| Formula | Symmetry | System | Theory | Remark | Result |
|---|---|---|---|---|---|
| clean Ru(0001) surface | - | reaction Ru(tmm)(CO)3 → C7H5O3Ru* + H* (by C-H scission; Ru(tmm)(CO)3 = tricarbonyl(trimethylenemethane)ruthenium) at a full inhibitor layer of 2,2,6,6-tetramethyl-3,5-heptanedione (enol) (bound by Hthd → C11H19O2* + ½ H2; 1.9 per nm²), 10 Pa gas pressure, 1.57 nm² cell | transition-state theory on r2SCAN+rVV10 | not checked against measurements; an unconfirmed saddle; assumes that the H is carried off; the inhibitors move aside, over an unknown barrier; the top may be a constrained point on the way into the layer; with estimated vibrations | log10 of the net rate per site in s⁻¹, ignoring competing reactions (150 °C) -20.2; log10 of the net rate per site in s⁻¹, ignoring competing reactions (250 °C) -16.6; log10 of the net rate per site in s⁻¹, ignoring competing reactions (350 °C) -14.1 |
| InGaZnO₄ (amorphous, quench rate = 270 K/ps) | - | O atom (bonded to 1 Ga and 2 Zn; 3.03 Å from the defect) at an O vacancy (charge 0; the missing O was bonded to 1 In, 1 Ga and 2 Zn; nearest metals Zn at 1.8 Å, Ga at 1.9 Å, In at 2.0 Å, Zn at 2.5 Å and Zn at 3.7 Å) | LAK on r2SCAN geometries | such values missed their lab check; a learned potential made the glass | quadrupole coupling C_Q of ¹⁷O -5.14 MHz |
| single Al_Si defect 0.4 Å beneath the Si-terminated NbSi₂(101̄2) surface | - | - | RPBE on rescaled rev-vdW-DF2 geometries | the same calculation in rev-vdW-DF2 missed its lab check on pure metals | substitution energy (Al taken from solid Al, Si returned to solid Si) 0.37 eV; segregation energy (from the like site 4.1 Å deep, negative if this site is favored) 0.02 eV |
| RhBi3 | Pnma | r2SCAN structure, axes b < a < c | LAK | without dispersion, so weakly bound layers or chains may lie too far apart | ballistic conductance per area (across the (001) plane) 0.281 ×10¹⁵ S/m²; ballistic conductance per area (across the (100) plane) 0.249 ×10¹⁵ S/m²; ballistic conductance per area (across the (010) plane) 0.418 ×10¹⁵ S/m²; ballistic conductance per area (across the (110) plane) 0.396 ×10¹⁵ S/m²; ballistic conductance per area (across the (101) plane) 0.271 ×10¹⁵ S/m²; ballistic conductance per area (across the (011) plane) 0.402 ×10¹⁵ S/m² |